Calculated properties

compound & space group & system & functional & remark & result \\
\hline
YGa6 & P4/nbm & (101) surface, 9.2 Å film & DFT (LDA) & doubtful: it includes the strain energy of another functional's geometry & surface formation energy 1.1 J/m² \\
AuAg intermetallic & Pmma, no. 51 & (0 0 1)-oriented surface, 10.0-Å-thick slab & DFT-r2SCAN & - & mean nearest-neighbour distance 2.848 Å; film thickness measured between the outermost atomic centers 8.251 Å; shortest interatomic contact 2.842 Å \\
CoNi2Sn4 & R-3m & - & DFT-r2SCAN & - & a-axis lattice constant 4.063 Å; unit-cell edge length c 26.66 Å \\
C$_{6}$CrNb$_{2}$V$_{3}$W$_{2}$ & Pm, no. 6 & - & DFT-r2SCAN & doubtful: the cells may be in different spin or electronic states, so their differences needn't come from the stated change & alloy formation enthalpy from the R3m parent compounds WNbV$_{2}$C$_{3}$ and WNbCr$_{2}$C$_{3}$ -14.08 meV/atom \\
Na2TaVSe4 & P-6m2 & (11-20) surface, 6.9 Å film & DFT-HSE06 & - & calculated bandgap 0.0 eV \\
barium iridium phosphide BaIrP & Cmce, no. 64 & (0 0 1)-oriented surface, 11.5-Å-thick slab & DFT-HSE06 & - & mean density of states in a window of roughly ±0.2 eV centred on E$_{F}$ 0.465 states/eV per atom \\
ordered Ta$_{0.25}$Nb$_{0.75}$Pd$_{2}$ & Immm, no. 71 & - & DFT-r2SCAN & - & enthalpy of formation -0.4 eV atom⁻¹ \\
As$_{2}$BaGe & I-42d, no. 122 & - & PET-MAD-S 1.6 (machine-learned potential) & - & isotropic shear modulus μ (Hill approximation) 19.76 GPa; polycrystalline Young's modulus (Hill) 51.56 GPa; elastic stiffness coefficient c$_{11}$ 95.60 GPa; elastic stiffness coefficient c$_{12}$ 43.32 GPa; elastic stiffness coefficient c$_{13}$ 28.12 GPa; elastic stiffness coefficient c$_{33}$ 44.13 GPa \\